Simulation summary

TaNbCN (Pmm2) by PBE → atomic volume 11.2 Å^3/atom